[PET-OMAD-S (machine-learned potential)] Ba2In (P-62m): polycrystalline shear modulus in the Voigt-Reuss-Hill approximation = 5.22 GPa, polycrystalline Young's modulus (Hill) = 14.17 GPa, elastic stiffness coefficient c11 = 20.50 GPa, elastic stiffness coefficient c12 = 15.87 GPa, elastic stiffness coefficient c13 = 13.48 GPa, elastic stiffness coefficient c33 = 23.05 GPa
[SevenNet-l3i5+D3(BJ) (machine-learned potential)] C24F16N2 (P2_1/c, #14): polycrystalline shear modulus in the Voigt-Reuss-Hill approximation = 3.22 GPa, polycrystalline Young's modulus (Hill) = 8.79 GPa, ν (Hill average) = 0.365
[PET-OMAD-S (machine-learned potential)] Zr2V4Mo2Si3Ge (C2): polycrystalline shear modulus in the Voigt-Reuss-Hill approximation = 87.03 GPa, polycrystalline Young's modulus (Hill) = 221.9 GPa, ν (Hill average) = 0.275, longitudinal sound velocity v_l (polycrystalline) = 6.411 km/s, isotropic aggregate V_S = 3.573 km/s, Debye temperature derived from elastic moduli = 481.1 K
[SevenNet-l3i5 (machine-learned potential)] AuY4AsSe2 (P2/m, #10): polycrystalline shear modulus in the Voigt-Reuss-Hill approximation = 25.35 GPa, polycrystalline Young's modulus (Hill) = 66.88 GPa, ν (Hill average) = 0.319, longitudinal sound velocity v_l (polycrystalline) = 3.846 km/s, isotropic aggregate V_S = 1.982 km/s, Debye temperature derived from elastic moduli = 225.2 K
[Stillinger-Weber (force field)] HgCd5SSe5 (P3m1, #156): polycrystalline shear modulus in the Voigt-Reuss-Hill approximation = 30.11 GPa, polycrystalline Young's modulus (Hill) = 76.48 GPa, elastic stiffness coefficient c11 = 98.04 GPa, elastic stiffness coefficient c12 = 36.65 GPa, elastic stiffness coefficient c13 = 32.02 GPa, elastic stiffness coefficient c33 = 101.0 GPa
[MACE-MPA-0 (machine-learned potential)] NiHfSiAs (P4/nmm, #129): polycrystalline shear modulus in the Voigt-Reuss-Hill approximation = 69.93 GPa, polycrystalline Young's modulus (Hill) = 179.1 GPa, elastic stiffness coefficient c11 = 215.7 GPa, elastic stiffness coefficient c12 = 120.5 GPa, elastic stiffness coefficient c13 = 103.9 GPa, elastic stiffness coefficient c33 = 159.3 GPa
[PET-OMat-S (machine-learned potential)] Co2PtNiSi2 (P-4m2): polycrystalline shear modulus in the Voigt-Reuss-Hill approximation = 71.15 GPa, polycrystalline Young's modulus (Hill) = 189.3 GPa, elastic stiffness coefficient c11 = 276.4 GPa, elastic stiffness coefficient c12 = 165.1 GPa, elastic stiffness coefficient c13 = 116.1 GPa, elastic stiffness coefficient c33 = 330.8 GPa
[PET-OMat-S (machine-learned potential)] W2La8Te4SeS (C2/m, #12): polycrystalline shear modulus in the Voigt-Reuss-Hill approximation = 26.43 GPa, polycrystalline Young's modulus (Hill) = 67.80 GPa, ν (Hill average) = 0.283, longitudinal sound velocity v_l (polycrystalline) = 3.565 km/s, isotropic aggregate V_S = 1.962 km/s, Debye temperature derived from elastic moduli = 205.6 K
[DFT (LDA)] AlSI (P2_1/m, #11): polycrystalline shear modulus in the Voigt-Reuss-Hill approximation = 11.03 GPa, polycrystalline Young's modulus (Hill) = 27.36 GPa, ν (Hill average) = 0.240
[MACE-MPA-0 (machine-learned potential)] ZrTi2CrN4 (R3m, #160): polycrystalline shear modulus in the Voigt-Reuss-Hill approximation = 120.5 GPa, polycrystalline Young's modulus (Hill) = 309.1 GPa, elastic stiffness coefficient c11 = 394.2 GPa, elastic stiffness coefficient c12 = 156.9 GPa, elastic stiffness coefficient c13 = 167.6 GPa, elastic stiffness coefficient c33 = 364.8 GPa
[PET-OMat-S (machine-learned potential)] AuW2Se4 (Fd-3m, #227): polycrystalline shear modulus in the Voigt-Reuss-Hill approximation = 11.55 GPa, polycrystalline Young's modulus (Hill) = 33.17 GPa, elastic stiffness coefficient c11 = 107.5 GPa, elastic stiffness coefficient c12 = 76.53 GPa, elastic stiffness coefficient c44 = 9.48 GPa, ν (Hill average) = 0.436
[PET-OMat-S (machine-learned potential)] CoIr2Y2 (Immm, #71): polycrystalline shear modulus in the Voigt-Reuss-Hill approximation = 36.00 GPa, polycrystalline Young's modulus (Hill) = 98.50 GPa, ν (Hill average) = 0.368, longitudinal sound velocity v_l (polycrystalline) = 4.036 km/s, isotropic aggregate V_S = 1.843 km/s, Debye temperature derived from elastic moduli = 229.9 K
[PET-MAD-S 1.6 (machine-learned potential)] Zn2Rh3Sb (P-3m1, #164): polycrystalline shear modulus in the Voigt-Reuss-Hill approximation = 53.75 GPa, polycrystalline Young's modulus (Hill) = 145.6 GPa, elastic stiffness coefficient c11 = 256.4 GPa, elastic stiffness coefficient c12 = 130.3 GPa, elastic stiffness coefficient c13 = 119.6 GPa, elastic stiffness coefficient c33 = 246.7 GPa
[PET-OMat-S (machine-learned potential)] Pd3Ir4V (I4/mmm, #139), on the lattice of VIr4Ni3: polycrystalline shear modulus in the Voigt-Reuss-Hill approximation = 196.9 GPa, polycrystalline Young's modulus (Hill) = 516.6 GPa, elastic stiffness coefficient c11 = 642.5 GPa, elastic stiffness coefficient c12 = 324.7 GPa, elastic stiffness coefficient c13 = 387.9 GPa, elastic stiffness coefficient c33 = 640.3 GPa
[PET-OMat-S (machine-learned potential)] W2Ru7Co (P3m1): polycrystalline shear modulus in the Voigt-Reuss-Hill approximation = 119.8 GPa, polycrystalline Young's modulus (Hill) = 312.6 GPa, elastic stiffness coefficient c11 = 425.3 GPa, elastic stiffness coefficient c12 = 201.8 GPa, elastic stiffness coefficient c13 = 168.2 GPa, elastic stiffness coefficient c33 = 481.2 GPa
[PET-OMat-S (machine-learned potential)] Ga3Zn5La2 (P-4m2, #115): polycrystalline shear modulus in the Voigt-Reuss-Hill approximation = 33.31 GPa, polycrystalline Young's modulus (Hill) = 85.92 GPa, elastic stiffness coefficient c11 = 111.8 GPa, elastic stiffness coefficient c12 = 34.73 GPa, elastic stiffness coefficient c13 = 56.77 GPa, elastic stiffness coefficient c33 = 92.15 GPa
[MACE-MPA-0 (machine-learned potential)] Be3MgSeTe3 (Amm2, #38): polycrystalline shear modulus in the Voigt-Reuss-Hill approximation = 26.31 GPa, polycrystalline Young's modulus (Hill) = 68.26 GPa, ν (Hill average) = 0.297, longitudinal sound velocity v_l (polycrystalline) = 4.569 km/s, isotropic aggregate V_S = 2.454 km/s, Debye temperature derived from elastic moduli = 281.4 K
[SevenNet-0 (machine-learned potential)] Al3CuCo3 (R3m, #160): polycrystalline shear modulus in the Voigt-Reuss-Hill approximation = 49.74 GPa, polycrystalline Young's modulus (Hill) = 132.2 GPa, elastic stiffness coefficient c11 = 194.4 GPa, elastic stiffness coefficient c12 = 99.01 GPa, elastic stiffness coefficient c13 = 78.55 GPa, elastic stiffness coefficient c33 = 260.3 GPa
[MACE-MPA-0 (machine-learned potential)] PbCoLa (P4/nmm, #129): polycrystalline shear modulus in the Voigt-Reuss-Hill approximation = 21.42 GPa, polycrystalline Young's modulus (Hill) = 56.77 GPa, elastic stiffness coefficient c11 = 99.01 GPa, elastic stiffness coefficient c12 = 41.34 GPa, elastic stiffness coefficient c13 = 29.34 GPa, elastic stiffness coefficient c33 = 91.06 GPa
[MACE-MPA-0 (machine-learned potential)] Pt3Ir5 (I-4m2, #119): polycrystalline shear modulus in the Voigt-Reuss-Hill approximation = 147.4 GPa, polycrystalline Young's modulus (Hill) = 387.6 GPa, elastic stiffness coefficient c11 = 509.3 GPa, elastic stiffness coefficient c12 = 268.5 GPa, elastic stiffness coefficient c13 = 267.0 GPa, elastic stiffness coefficient c33 = 508.0 GPa
[DFT-r2SCAN] In2STe2 (Imm2, #44): polycrystalline shear modulus in the Voigt-Reuss-Hill approximation = 12.28 GPa, polycrystalline Young's modulus (Hill) = 30.55 GPa, ν (Hill average) = 0.244, longitudinal sound velocity v_l (polycrystalline) = 2.681 km/s, isotropic aggregate V_S = 1.560 km/s
[MACE-MPA-0 (machine-learned potential)] Ni7Ta (Fm-3m, #225): polycrystalline shear modulus in the Voigt-Reuss-Hill approximation = 82.86 GPa, polycrystalline Young's modulus (Hill) = 220.0 GPa, elastic stiffness coefficient c11 = 270.4 GPa, elastic stiffness coefficient c12 = 184.3 GPa, elastic stiffness coefficient c44 = 128.2 GPa, ν (Hill average) = 0.328
[PET-OMAD-S (machine-learned potential)] VBaSbO6 (P312, #149): polycrystalline shear modulus in the Voigt-Reuss-Hill approximation = 36.54 GPa, polycrystalline Young's modulus (Hill) = 96.59 GPa, elastic stiffness coefficient c11 = 196.8 GPa, elastic stiffness coefficient c12 = 104.4 GPa, elastic stiffness coefficient c13 = 49.91 GPa, elastic stiffness coefficient c33 = 94.45 GPa
[PET-OMat-S (machine-learned potential)] GaFeTi (I4mm, #107), on the lattice of VFeGa: polycrystalline shear modulus in the Voigt-Reuss-Hill approximation = 43.30 GPa, polycrystalline Young's modulus (Hill) = 120.4 GPa, elastic stiffness coefficient c11 = 207.2 GPa, elastic stiffness coefficient c12 = 154.6 GPa, elastic stiffness coefficient c13 = 185.3 GPa, elastic stiffness coefficient c33 = 205.1 GPa